formula  symmetry  case  theory  remark  result
hexagonal Hf₄C₂SiGe  P6̄m2  -  MACE-MPA-0 (machine-learned potential)  -  modulus of rigidity (Hill average) 95.40 GPa; modulus of elasticity (Hill average) 240.6 GPa; C11 273.1 GPa; C12 110.5 GPa; C13 115.4 GPa; C33 281.6 GPa
triclinic CaCu₂Sb₂O₄Se₂  P1̄  P on the Se site, 1 in 8  HSE06+D3(BJ)  doubtful  substitution energy 1.39 eV
TiNb4C4  I4/m  -  HISS+SOC  -  calculated bandgap 0.00 eV
monoclinic Hf₆CN₅  P2/m  neutral O at an interstitial site, 24-atom cell, from the pure elements  OFR2  doubtful: it includes the strain energy of another functional's geometry  E_f -0.57 eV
cubic caesium hexafluorosilicate  Fm3̄m  In on the Si site, 1 in 4  PBEsol  -  total spin magnetic moment of the cell 0.998 μB; largest on-site spin moment 0.105 μB
hexagonal Y₃MnAl₃Si₂  P6̄2m  -  PBEsol  not the ground state  C44 101.2 GPa; ν_H 0.197; longitudinal wave velocity of the polycrystalline aggregate 6.596 km s⁻¹; polycrystalline transverse sound velocity 4.053 km s⁻¹; Debye characteristic temperature from elastic data 501.8 K
Co₃Si  -  (100)-oriented film, about 8 Å thick, with Rh for the outermost Co  HSE12s  -  magnetic moment 0.74 μB/atom
Si₂Te  -  Cl on the Te site in a sheet, 1 in 8  HSE06  -  calculated energy separation between the highest filled and lowest empty states 0.000 eV
InAlS₃  -  two-dimensional crystal  GAM  -  ionization energy 7.03 eV
trigonal Hf₃ZrAl₂  P3̄m1  -  PBEsol  -  average DOS within approximately ±0.4 eV of the Fermi level 0.870 states/eV per atom; modulus of rigidity (Hill average) 62.14 GPa; modulus of elasticity (Hill average) 158.3 GPa; highest zone-center phonon frequency of the computed cell 303.9 cm⁻¹; ΔE_mix vs. P63/mmc Zr₂Al and P63/mmc Hf₂Al 4.709 meV per atom; ν_H 0.274
tetragonal Pt₁₂PdIn₃  P4/mmm  neutral In vacancy defect (site 1 of 2), 32-atom cell  r2SCAN  -  average outward displacement of the defect's nearest neighbors -0.062 angstrom; maximum host-atom displacement 0.101 angstrom
γ-manganese tetraphosphide  -  Ru on the Mn site (site 2 of 2), 1 in 8  r2SCAN  -  total spin magnetic moment of the cell 1 μB; largest on-site spin moment 0.874 μB
tetragonal Ti₂Rh  I4/mmm  Au on the Rh site, 1 in 9  TM  -  average DOS within approximately ±0.4 eV of the Fermi level 0.640 states/eV per atom
tetragonal Sr₂SnSb₂  P4/mbm  (100) face, 8.2 Å film  HSEsol+SOC  -  average DOS within approximately ±0.2 eV of the Fermi level 0.458 states/eV per atom
triclinic dimagnesium titanate  P1̄  -  PBEsol  -  reciprocal of the direction-averaged inverse hole effective mass 0.870 m0
Ru2AlP  Cmcm  (100) surface, 7.7 Å film  r2SCAN  -  vacuum work function 4.31 eV